DFT results

| Formula | System | Method | Remark | Result |
|---|---|---|---|---|
| the aqueous cleavage of the Si-N bond of SiH(NH2)2-NHSiH3 (a cluster model of hydrogen-rich nitride or polysilazane) by HF2⁻ | 3 further explicit waters, etchant at 1 mol/L, an alternative to the lowest path found, associative path | PBE0-D3(BJ)/SMD//B3LYP-D4 | this method missed its lab check; ωB97M-V's Si-N barriers are far below those from measured etch rates | overall free-energy barrier ΔG‡ (25 °C, largest climb from the reactants or any earlier minimum) 77.5 kJ mol⁻¹ |
| the aqueous cleavage of the Si-O bond of Si(OH)F2-OSiH3 (a cluster model of SiO2) by HO2⁻ (keeping its O-O bond) | 3 further explicit waters, etchant at 1 mol/L, associative path | DLPNO-CCSD(T)/CBS//B3LYP-D4 plus ωB97M-V/SMD solvation | this method missed its lab check | activation free energy at 25 °C (largest rise from the reactants or any earlier minimum, on or off the pathway) 93.6 kJ mol⁻¹; base-10 logarithm of the per-bond Eyring rate in s⁻¹ at 25 °C and an etchant concentration of 1 mol L⁻¹ -3.6 |
| wet-etch step in which aqueous F⁻ with NH$_4$⁺ cleaves the Si-Si bond of Si(SiH$_3$)(OH)$_2$-SiH$_3$ (cluster model of Si) | 3 extra explicit H2O, [preassociated etchant] = 1 M, associative mechanism | PBE0-D3(BJ)/SMD//B3LYP-D4 | this method missed its lab check | overall free-energy barrier ΔG‡ (25 °C, largest climb from the reactants or any earlier minimum) 46.9 kJ mol⁻¹; log10 of the per-bond transition state theory rate in s⁻¹ at 25 °C with 1 M preformed etchant complex 4.6 |
| the aqueous cleavage of the B-O bond of B(OH)2-OSi(OH)3 (a cluster model of borosilicate glass) by H3PO4 with H3O⁺ | 3 further explicit waters, etchant at 1 mol/L, its parts already together, associative path | LC-ωPBE-D3(BJ)/SMD//B3LYP-D4 | this method missed its lab check | overall free-energy barrier ΔG‡ (25 °C, largest climb from the reactants or any earlier minimum) 51.8 kJ mol⁻¹; log10 of the per-bond transition state theory rate in s⁻¹ at 25 °C with 1 M preformed etchant complex 3.7 |
| the aqueous cleavage of the Si-Si bond of Si(OH)3-SiH3 (a cluster model of silicon) by HF2⁻ | 1 further explicit water, etchant at 1 mol/L, associative path | ωB97M-V/SMD//B3LYP-D4 | this method missed its lab check; with so few waters the separated reactants lie too high, so the etchant seems too reactive | overall free-energy barrier ΔG‡ (25 °C, largest climb from the reactants or any earlier minimum) 48.3 kJ mol⁻¹; base-10 logarithm of the per-bond Eyring rate in s⁻¹ at 25 °C and an etchant concentration of 1 mol L⁻¹ 4.3; common logarithm of the per-bond second-order rate constant k$_2$ in L mol⁻¹ s⁻¹ (Eyring theory, 25 °C, infinite dilution) 4.3 |
| breaking of the Si–F bond in Si(OH)$_2$F-F by aqueous OH⁻ | 3 added explicit waters, c(etchant) = 1 mol/L, along the associative path | ωB97M-V/SMD//B3LYP-D4 | this method missed its lab check | overall free-energy barrier ΔG‡ (25 °C, largest climb from the reactants or any earlier minimum) 54.1 kJ mol⁻¹; base-10 logarithm of the per-bond Eyring rate in s⁻¹ at 25 °C and an etchant concentration of 1 mol L⁻¹ 3.3; common logarithm of the per-bond second-order rate constant k$_2$ in L mol⁻¹ s⁻¹ (Eyring theory, 25 °C, infinite dilution) 9.6 |
| aqueous cleavage of the Si-N bond of Si(OH)2-NH in the ring Si(OH)2NH(SiH2NH)2 (a cluster model of silicon nitride) by HF with H3O⁺ | 3 extra explicit H2O, [preassociated etchant] = 1 M, associative mechanism | ωB97M-V/C-PCM//B3LYP-D4 | this method missed its lab check; ωB97M-V's Si-N barriers are far below those from measured etch rates | overall free-energy barrier ΔG‡ (25 °C, largest climb from the reactants or any earlier minimum) 15.6 kJ mol⁻¹; log10 of the per-bond transition state theory rate in s⁻¹ at 25 °C with 1 M preformed etchant complex 10.1 |
| attack of H$_3$PO$_4$(aq) that breaks the Si–N bond of Si(NH$_2$)F$_2$-NH$_2$ (a cluster representing silicon nitride) | with 3 extra explicit water molecules and 1 M etchant, via an associative route other than the lowest route identified | r2SCAN-D4/SMD//B3LYP-D4 | this method missed its lab check; ωB97M-V's Si-N barriers are far below those from measured etch rates | overall free-energy barrier ΔG‡ (25 °C, largest climb from the reactants or any earlier minimum) 56.5 kJ mol⁻¹ |
| reaction of the silicon oxynitride model cluster Si(OSiH$_3$)$_2$(OH)-NHSiH$_3$ with aqueous OH⁻ to break the Si–N bond | 3 added explicit waters, c(etchant) = 1 mol/L, along the associative path | ωB97M-V/SMD//B3LYP-D4 | this method missed its lab check; ωB97M-V's Si-N barriers are far below those from measured etch rates | overall free-energy barrier ΔG‡ (25 °C, largest climb from the reactants or any earlier minimum) 46.8 kJ mol⁻¹; base-10 logarithm of the per-bond Eyring rate in s⁻¹ at 25 °C and an etchant concentration of 1 mol L⁻¹ 4.6; common logarithm of the per-bond second-order rate constant k$_2$ in L mol⁻¹ s⁻¹ (Eyring theory, 25 °C, infinite dilution) 6.1 |
| reaction of the NH$_2$O⁻ anion with SiF$_3$–OSiH$_3$ (model compound for SiO$_2$) that cleaves the Si–O linkage in water | 3 added explicit waters, c(etchant) = 1 mol/L, along the associative path | r2SCAN-D4/SMD//B3LYP-D4 | this method missed its lab check | overall free-energy barrier ΔG‡ (25 °C, largest climb from the reactants or any earlier minimum) 52.9 kJ mol⁻¹; base-10 logarithm of the per-bond Eyring rate in s⁻¹ at 25 °C and an etchant concentration of 1 mol L⁻¹ 3.5 |
| the aqueous oxidation of the Si-H bond of Si(SiH3)(PH2)(OH)-H (a cluster model of silicon with phosphorus) by peracetic acid | 3 further explicit waters, etchant at 1 mol/L, an alternative to the lowest path found, one-step oxidation | LC-ωPBE-D3(BJ)/SMD//B3LYP-D4 | this method missed its lab check | overall free-energy barrier ΔG‡ (25 °C, largest climb from the reactants or any earlier minimum) 150.9 kJ mol⁻¹ |
| reaction of F⁻(aq) with the low-k SiOCH model cluster Si(OSiH$_3$)(OH)$_2$-CH$_3$ that breaks the Si–C bond | 3 added explicit waters, c(etchant) = 1 mol/L, along the associative path | LC-ωPBE-D3(BJ)/SMD//B3LYP-D4 | this method missed its lab check | overall free-energy barrier ΔG‡ (25 °C, largest climb from the reactants or any earlier minimum) 179.7 kJ mol⁻¹; base-10 logarithm of the per-bond Eyring rate in s⁻¹ at 25 °C and an etchant concentration of 1 mol L⁻¹ -18.7 |